Relaxed structures from a DFT study of EtOH adsorbed on fluorinated anatase TiO2(001), with 4.7 terminal F per nm²

They can include metastable forms and reference structures, such as a clean host or a free molecule. Learned potentials proposed many of the starting structures, and made any amorphous part.

A slab (C2F12H6O67Ti36), relaxed in r2SCAN+rVV10 with the first 57 atoms held:
123
Lattice="11.3252 0 0 0 11.3252 0 0 0 31" pbc="T T F"
F 3.768 4.335 5.008
F 7.544 4.325 5
F 11.319 4.337 5.009
F 3.769 6.906 5.009
F 7.546 6.896 5.016
F 11.319 6.907 5.008
O 3.77 1.609 5.82
O 7.545 1.607 5.821
O 11.318 1.609 5.819
O 3.769 9.633 5.819
O 7.543 9.63 5.817
O 11.322 9.633 5.818
Ti 3.769 3.296 6.407
Ti 7.545 3.295 6.405
Ti 11.319 3.296 6.407
Ti 3.769 7.946 6.407
Ti 7.545 7.944 6.408
Ti 11.32 7.946 6.406
Ti 3.769 11.283 6.59
Ti 7.544 11.28 6.59
Ti 11.319 11.283 6.589
O 1.882 3.5 6.858
O 5.658 3.503 6.857
O 9.432 3.503 6.857
O 1.882 7.74 6.858
O 5.657 7.74 6.858
O 9.433 7.743 6.859
O 1.882 11.284 6.949
O 5.657 11.283 6.949
O 9.432 11.28 6.949
O 3.77 3.715 8.383
O 7.545 3.715 8.383
O 11.32 3.714 8.383
O 3.77 7.529 8.384
O 7.545 7.529 8.384
O 11.32 7.528 8.384
O 3.769 11.283 8.504
O 7.545 11.282 8.504
O 11.319 11.285 8.504
Ti 1.884 3.74 8.813
Ti 5.659 3.74 8.813
Ti 9.433 3.74 8.813
Ti 1.882 7.504 8.814
Ti 5.657 7.505 8.814
Ti 9.433 7.505 8.814
Ti 1.882 11.285 8.899
Ti 5.657 11.286 8.899
Ti 9.432 11.286 8.899
O 1.883 5.622 9.229
O 5.657 5.622 9.229
O 9.433 5.622 9.229
O 1.882 1.847 9.27
O 5.657 1.847 9.27
O 9.431 1.847 9.27
O 1.881 9.396 9.271
O 5.657 9.396 9.271
O 9.433 9.396 9.272
O 1.882 3.741 10.803
O 5.647 3.737 10.807
O 9.447 3.737 10.808
O 1.883 7.499 10.848
O 5.667 7.505 10.846
O 9.425 7.505 10.846
O 9.482 11.29 10.85
O 1.879 11.29 10.858
O 5.611 11.291 10.85
Ti 1.881 1.867 11.194
Ti 5.657 1.869 11.196
Ti 9.436 1.869 11.196
Ti 1.883 5.62 11.269
Ti 5.686 5.628 11.274
Ti 9.409 5.628 11.276
Ti 1.88 9.368 11.272
Ti 5.643 9.376 11.272
Ti 9.447 9.377 11.273
O 7.546 1.824 11.589
O 3.767 1.88 11.594
O 11.324 1.879 11.597
O 7.547 5.533 11.65
O 3.771 5.585 11.697
O 11.322 5.586 11.699
O 0.004 9.418 11.707
O 3.756 9.425 11.697
O 7.544 9.519 11.651
O 5.657 1.833 13.155
O 9.433 1.822 13.158
O 1.884 1.863 13.157
O 1.886 5.408 13.227
O 5.661 5.475 13.231
O 9.434 5.461 13.237
O 5.633 9.511 13.237
O 9.451 9.531 13.247
O 1.884 9.549 13.258
Ti 7.546 1.796 13.486
Ti 3.772 1.86 13.493
Ti 11.32 1.853 13.499
F 7.593 7.563 13.46
Ti 7.547 9.585 13.61
Ti 3.778 5.209 13.659
Ti 11.316 5.201 13.664
Ti 7.547 5.348 13.727
Ti 0 9.81 13.694
Ti 3.762 9.815 13.681
O 7.531 0.027 14.106
O 7.546 3.57 14.075
O 0.007 0.18 14.246
O 3.774 0.182 14.237
O 3.792 3.521 14.256
O 11.304 3.513 14.261
F 0.01 6.253 15.063
F 3.775 6.271 15.058
F 11.308 8.846 15.156
F 3.799 8.873 15.168
F 7.493 5.986 15.418
H 7.407 7.9 15.548
O 7.391 8.879 15.527
H 5.979 10.149 16.308
C 6.701 9.428 16.691
H 5.3 7.804 16.841
H 7.456 9.952 17.279
C 6.035 8.319 17.461
H 6.77 7.599 17.825
H 5.516 8.742 18.322

A slab (C2F12H6O67Ti36), relaxed in r2SCAN+rVV10 with the first 57 atoms held:
123
Lattice="11.3252 0 0 0 11.3252 0 0 0 31" pbc="T T F"
F 3.768 4.335 5.008
F 7.544 4.325 5
F 11.319 4.337 5.009
F 3.769 6.906 5.009
F 7.546 6.896 5.016
F 11.319 6.907 5.008
O 3.77 1.609 5.82
O 7.545 1.607 5.821
O 11.318 1.609 5.819
O 3.769 9.633 5.819
O 7.543 9.63 5.817
O 11.322 9.633 5.818
Ti 3.769 3.296 6.407
Ti 7.545 3.295 6.405
Ti 11.319 3.296 6.407
Ti 3.769 7.946 6.407
Ti 7.545 7.944 6.408
Ti 11.32 7.946 6.406
Ti 3.769 11.283 6.59
Ti 7.544 11.28 6.59
Ti 11.319 11.283 6.589
O 1.882 3.5 6.858
O 5.658 3.503 6.857
O 9.432 3.503 6.857
O 1.882 7.74 6.858
O 5.657 7.74 6.858
O 9.433 7.743 6.859
O 1.882 11.284 6.949
O 5.657 11.283 6.949
O 9.432 11.28 6.949
O 3.77 3.715 8.383
O 7.545 3.715 8.383
O 11.32 3.714 8.383
O 3.77 7.529 8.384
O 7.545 7.529 8.384
O 11.32 7.528 8.384
O 3.769 11.283 8.504
O 7.545 11.282 8.504
O 11.319 11.285 8.504
Ti 1.884 3.74 8.813
Ti 5.659 3.74 8.813
Ti 9.433 3.74 8.813
Ti 1.882 7.504 8.814
Ti 5.657 7.505 8.814
Ti 9.433 7.505 8.814
Ti 1.882 11.285 8.899
Ti 5.657 11.286 8.899
Ti 9.432 11.286 8.899
O 1.883 5.622 9.229
O 5.657 5.622 9.229
O 9.433 5.622 9.229
O 1.882 1.847 9.27
O 5.657 1.847 9.27
O 9.431 1.847 9.27
O 1.881 9.396 9.271
O 5.657 9.396 9.271
O 9.433 9.396 9.272
O 1.882 3.741 10.803
O 5.645 3.737 10.808
O 9.445 3.737 10.808
O 1.883 7.499 10.848
O 5.667 7.505 10.846
O 9.423 7.505 10.846
O 5.608 11.29 10.85
O 9.481 11.29 10.85
O 1.88 11.29 10.859
Ti 1.881 1.867 11.194
Ti 5.654 1.869 11.196
Ti 9.435 1.869 11.196
Ti 1.883 5.62 11.268
Ti 5.684 5.628 11.275
Ti 9.407 5.628 11.275
Ti 1.88 9.368 11.273
Ti 5.641 9.376 11.273
Ti 9.448 9.377 11.273
O 7.545 1.824 11.589
O 3.766 1.881 11.595
O 11.323 1.881 11.597
O 7.545 5.532 11.651
O 3.77 5.586 11.698
O 11.321 5.586 11.697
O 0.006 9.419 11.704
O 3.756 9.422 11.702
O 7.544 9.523 11.652
O 5.657 1.828 13.156
O 9.432 1.823 13.157
O 1.882 1.864 13.157
O 1.883 5.401 13.225
O 5.659 5.47 13.235
O 9.432 5.466 13.235
O 5.634 9.517 13.24
O 9.452 9.527 13.239
O 1.881 9.544 13.26
Ti 7.544 1.797 13.486
Ti 3.77 1.857 13.496
Ti 11.319 1.855 13.498
F 7.556 7.565 13.457
Ti 7.545 9.586 13.61
Ti 3.776 5.205 13.661
Ti 11.315 5.203 13.661
Ti 7.546 5.348 13.726
Ti 0 9.81 13.693
Ti 3.763 9.811 13.687
O 7.538 0.026 14.111
O 7.545 3.569 14.076
O 0.003 0.18 14.243
O 3.766 0.18 14.239
O 3.791 3.516 14.259
O 11.299 3.514 14.26
F 0.01 6.262 15.056
F 3.76 6.265 15.057
F 3.792 8.863 15.168
F 11.288 8.859 15.166
F 7.542 5.99 15.419
H 7.553 7.887 15.548
O 7.536 8.867 15.523
H 7.188 10.497 16.678
C 7.398 9.442 16.85
H 5.342 8.842 17.08
H 8.366 9.348 17.346
C 6.293 8.747 17.604
H 6.518 7.686 17.729
H 6.196 9.19 18.596

A slab (C2F12H6O67Ti36), relaxed in r2SCAN+rVV10 with the first 57 atoms held:
123
Lattice="11.3252 0 0 0 11.3252 0 0 0 31" pbc="T T F"
F 3.768 4.335 5.008
F 7.544 4.325 5
F 11.319 4.337 5.009
F 3.769 6.906 5.009
F 7.546 6.896 5.016
F 11.319 6.907 5.008
O 3.77 1.609 5.82
O 7.545 1.607 5.821
O 11.318 1.609 5.819
O 3.769 9.633 5.819
O 7.543 9.63 5.817
O 11.322 9.633 5.818
Ti 3.769 3.296 6.407
Ti 7.545 3.295 6.405
Ti 11.319 3.296 6.407
Ti 3.769 7.946 6.407
Ti 7.545 7.944 6.408
Ti 11.32 7.946 6.406
Ti 3.769 11.283 6.59
Ti 7.544 11.28 6.59
Ti 11.319 11.283 6.589
O 1.882 3.5 6.858
O 5.658 3.503 6.857
O 9.432 3.503 6.857
O 1.882 7.74 6.858
O 5.657 7.74 6.858
O 9.433 7.743 6.859
O 1.882 11.284 6.949
O 5.657 11.283 6.949
O 9.432 11.28 6.949
O 3.77 3.715 8.383
O 7.545 3.715 8.383
O 11.32 3.714 8.383
O 3.77 7.529 8.384
O 7.545 7.529 8.384
O 11.32 7.528 8.384
O 3.769 11.283 8.504
O 7.545 11.282 8.504
O 11.319 11.285 8.504
Ti 1.884 3.74 8.813
Ti 5.659 3.74 8.813
Ti 9.433 3.74 8.813
Ti 1.882 7.504 8.814
Ti 5.657 7.505 8.814
Ti 9.433 7.505 8.814
Ti 1.882 11.285 8.899
Ti 5.657 11.286 8.899
Ti 9.432 11.286 8.899
O 1.883 5.622 9.229
O 5.657 5.622 9.229
O 9.433 5.622 9.229
O 1.882 1.847 9.27
O 5.657 1.847 9.27
O 9.431 1.847 9.27
O 1.881 9.396 9.271
O 5.657 9.396 9.271
O 9.433 9.396 9.272
O 1.884 3.741 10.803
O 5.646 3.737 10.809
O 9.443 3.737 10.808
O 1.883 7.499 10.848
O 5.666 7.505 10.847
O 9.422 7.504 10.846
O 5.608 11.29 10.849
O 9.483 11.291 10.849
O 1.881 11.29 10.857
Ti 1.882 1.867 11.195
Ti 5.655 1.869 11.196
Ti 9.435 1.869 11.196
Ti 1.883 5.62 11.27
Ti 5.682 5.629 11.277
Ti 9.406 5.628 11.277
Ti 1.88 9.368 11.272
Ti 5.642 9.377 11.271
Ti 9.45 9.376 11.27
O 7.545 1.821 11.59
O 3.766 1.877 11.597
O 11.324 1.882 11.596
O 7.544 9.522 11.647
O 7.544 5.535 11.656
O 3.77 5.586 11.699
O 11.32 5.586 11.699
O 0.006 9.417 11.7
O 3.757 9.42 11.702
O 5.657 1.824 13.157
O 9.432 1.829 13.156
O 1.883 1.857 13.158
O 1.884 5.401 13.226
O 5.657 5.468 13.237
O 9.431 5.469 13.237
O 5.637 9.526 13.24
O 9.453 9.527 13.235
O 1.879 9.556 13.256
Ti 3.77 1.849 13.498
Ti 7.545 1.794 13.487
Ti 11.319 1.856 13.498
F 7.542 7.577 13.467
Ti 7.547 9.585 13.603
Ti 3.776 5.199 13.665
Ti 11.314 5.204 13.662
Ti 7.544 5.345 13.732
Ti -0.001 9.813 13.691
Ti 3.762 9.809 13.684
O 7.547 0.029 14.113
O 7.544 3.568 14.08
O 11.321 0.182 14.245
O 3.77 0.176 14.251
O 3.79 3.509 14.259
O 11.301 3.515 14.261
F 3.759 6.242 15.072
F 0.012 6.263 15.057
F 3.779 8.833 15.142
F 11.29 8.86 15.163
F 7.536 5.995 15.42
O 7.583 8.894 15.529
H 7.53 7.919 15.588
H 5.677 10.585 16.453
H 8.151 10.446 16.713
C 7.529 9.559 16.822
H 5.483 9.01 17.231
C 6.107 9.902 17.186
H 7.998 8.886 17.541
H 6.09 10.39 18.162

A slab (C2F12H6O67Ti36), relaxed in r2SCAN+rVV10 with the first 57 atoms held:
123
Lattice="11.3252 0 0 0 11.3252 0 0 0 31" pbc="T T F"
F 3.768 4.335 5.008
F 7.544 4.325 5
F 11.319 4.337 5.009
F 3.769 6.906 5.009
F 7.546 6.896 5.016
F 11.319 6.907 5.008
O 3.77 1.609 5.82
O 7.545 1.607 5.821
O 11.318 1.609 5.819
O 3.769 9.633 5.819
O 7.543 9.63 5.817
O 11.322 9.633 5.818
Ti 3.769 3.296 6.407
Ti 7.545 3.295 6.405
Ti 11.319 3.296 6.407
Ti 3.769 7.946 6.407
Ti 7.545 7.944 6.408
Ti 11.32 7.946 6.406
Ti 3.769 11.283 6.59
Ti 7.544 11.28 6.59
Ti 11.319 11.283 6.589
O 1.882 3.5 6.858
O 5.658 3.503 6.857
O 9.432 3.503 6.857
O 1.882 7.74 6.858
O 5.657 7.74 6.858
O 9.433 7.743 6.859
O 1.882 11.284 6.949
O 5.657 11.283 6.949
O 9.432 11.28 6.949
O 3.77 3.715 8.383
O 7.545 3.715 8.383
O 11.32 3.714 8.383
O 3.77 7.529 8.384
O 7.545 7.529 8.384
O 11.32 7.528 8.384
O 3.769 11.283 8.504
O 7.545 11.282 8.504
O 11.319 11.285 8.504
Ti 1.884 3.74 8.813
Ti 5.659 3.74 8.813
Ti 9.433 3.74 8.813
Ti 1.882 7.504 8.814
Ti 5.657 7.505 8.814
Ti 9.433 7.505 8.814
Ti 1.882 11.285 8.899
Ti 5.657 11.286 8.899
Ti 9.432 11.286 8.899
O 1.883 5.622 9.229
O 5.657 5.622 9.229
O 9.433 5.622 9.229
O 1.882 1.847 9.27
O 5.657 1.847 9.27
O 9.431 1.847 9.27
O 1.881 9.396 9.271
O 5.657 9.396 9.271
O 9.433 9.396 9.272
O 1.895 3.737 10.808
O 5.659 3.741 10.803
O 9.419 3.737 10.808
O 1.874 7.505 10.846
O 5.658 7.499 10.848
O 9.442 7.505 10.846
O 9.384 11.29 10.85
O 1.931 11.29 10.85
O 5.661 11.29 10.858
Ti 1.885 1.869 11.195
Ti 5.659 1.867 11.195
Ti 9.43 1.869 11.196
Ti 1.855 5.628 11.275
Ti 5.657 5.62 11.268
Ti 9.457 5.628 11.276
Ti 1.899 9.376 11.272
Ti 5.661 9.368 11.272
Ti 9.419 9.377 11.273
O 11.32 1.824 11.589
O 3.774 1.88 11.594
O 7.542 1.88 11.597
O 11.319 5.532 11.651
O 3.77 5.585 11.698
O 7.544 5.586 11.698
O 3.784 9.424 11.699
O 7.536 9.418 11.704
O 11.322 9.521 11.652
O 1.883 1.831 13.155
O 9.433 1.822 13.158
O 5.657 1.864 13.157
O 5.656 5.405 13.226
O 1.88 5.473 13.234
O 9.432 5.463 13.235
O 1.907 9.512 13.239
O 9.415 9.529 13.243
O 5.658 9.549 13.257
Ti 11.321 1.796 13.486
Ti 3.769 1.859 13.495
Ti 7.546 1.854 13.499
F 11.291 7.564 13.459
Ti 11.321 9.585 13.61
Ti 3.763 5.207 13.661
Ti 7.55 5.202 13.662
Ti 11.319 5.347 13.726
Ti 3.778 9.813 13.683
Ti 7.541 9.811 13.692
O 0.008 0.026 14.108
O 11.32 3.569 14.075
O 3.77 0.181 14.238
O 7.536 0.18 14.245
O 3.749 3.518 14.258
O 7.564 3.513 14.261
F 3.773 6.266 15.06
F 7.531 6.257 15.06
F 3.755 8.865 15.165
F 7.567 8.852 15.16
F 0.013 5.987 15.419
O 0.069 8.87 15.525
H 0.035 7.891 15.552
H 0.93 10.384 16.576
C 0.451 9.435 16.811
H 2.275 8.303 16.956
H 10.854 9.627 17.363
C 1.372 8.489 17.537
H 0.873 7.537 17.733
H 1.656 8.925 18.495

A slab (C2F12H6O67Ti36), relaxed in r2SCAN+rVV10 with the first 57 atoms held:
123
Lattice="11.3252 0 0 0 11.3252 0 0 0 31" pbc="T T F"
F 3.768 4.335 5.008
F 7.544 4.325 5
F 11.319 4.337 5.009
F 3.769 6.906 5.009
F 7.546 6.896 5.016
F 11.319 6.907 5.008
O 3.77 1.609 5.82
O 7.545 1.607 5.821
O 11.318 1.609 5.819
O 3.769 9.633 5.819
O 7.543 9.63 5.817
O 11.322 9.633 5.818
Ti 3.769 3.296 6.407
Ti 7.545 3.295 6.405
Ti 11.319 3.296 6.407
Ti 3.769 7.946 6.407
Ti 7.545 7.944 6.408
Ti 11.32 7.946 6.406
Ti 3.769 11.283 6.59
Ti 7.544 11.28 6.59
Ti 11.319 11.283 6.589
O 1.882 3.5 6.858
O 5.658 3.503 6.857
O 9.432 3.503 6.857
O 1.882 7.74 6.858
O 5.657 7.74 6.858
O 9.433 7.743 6.859
O 1.882 11.284 6.949
O 5.657 11.283 6.949
O 9.432 11.28 6.949
O 3.77 3.715 8.383
O 7.545 3.715 8.383
O 11.32 3.714 8.383
O 3.77 7.529 8.384
O 7.545 7.529 8.384
O 11.32 7.528 8.384
O 3.769 11.283 8.504
O 7.545 11.282 8.504
O 11.319 11.285 8.504
Ti 1.884 3.74 8.813
Ti 5.659 3.74 8.813
Ti 9.433 3.74 8.813
Ti 1.882 7.504 8.814
Ti 5.657 7.505 8.814
Ti 9.433 7.505 8.814
Ti 1.882 11.285 8.899
Ti 5.657 11.286 8.899
Ti 9.432 11.286 8.899
O 1.883 5.622 9.229
O 5.657 5.622 9.229
O 9.433 5.622 9.229
O 1.882 1.847 9.27
O 5.657 1.847 9.27
O 9.431 1.847 9.27
O 1.881 9.396 9.271
O 5.657 9.396 9.271
O 9.433 9.396 9.272
O 1.879 3.743 10.801
O 5.647 3.744 10.807
O 9.435 3.736 10.801
O 1.849 7.5 10.839
O 5.706 7.501 10.831
O 9.437 7.502 10.851
O 1.904 11.286 10.866
O 5.621 11.287 10.869
O 9.43 11.291 10.856
Ti 1.897 1.866 11.203
Ti 5.601 1.866 11.219
Ti 9.413 1.865 11.197
Ti 5.683 5.631 11.248
Ti 1.878 5.625 11.252
Ti 9.442 5.624 11.253
Ti 1.891 9.366 11.284
Ti 5.66 9.365 11.281
Ti 9.434 9.376 11.282
O 3.747 1.901 11.64
O 7.519 1.861 11.594
O 11.311 1.855 11.593
O 3.779 5.641 11.651
O 7.567 5.57 11.674
O 11.32 5.578 11.684
O 3.775 9.34 11.69
O 7.553 9.438 11.701
O 11.321 9.426 11.71
O 1.87 1.915 13.161
O 5.627 1.907 13.175
O 9.414 1.889 13.158
O 1.882 5.436 13.202
O 9.446 5.404 13.219
O 5.689 5.527 13.199
O 5.675 9.448 13.249
O 9.434 9.581 13.248
O 1.886 9.514 13.252
Ti 7.5 1.87 13.487
Ti 11.287 1.855 13.488
Ti 3.711 1.896 13.616
Ti 3.796 5.322 13.608
Ti 0.005 5.191 13.662
Ti 7.558 5.216 13.662
Ti 3.788 9.733 13.688
Ti 0.003 9.812 13.684
Ti 7.545 9.813 13.689
O 3.865 0.112 14.026
O 0.01 0.191 14.227
O 7.504 0.192 14.222
O 3.869 3.664 14.178
O 0.029 3.511 14.292
O 7.521 3.536 14.259
F 3.755 6.434 14.968
F 0.015 6.243 15.056
F 7.584 6.263 15.062
F 11.301 8.832 15.13
F 7.581 8.862 15.156
F 3.778 8.989 15.281
H 2.212 2.622 15.648
O 2.818 1.867 15.674
H 5.41 1.048 16.035
C 3.67 2.048 16.846
H 4.116 3.045 16.796
C 4.718 0.969 16.876
H 4.268 11.301 16.852
H 3.019 1.989 17.721
H 5.3 1.067 17.793
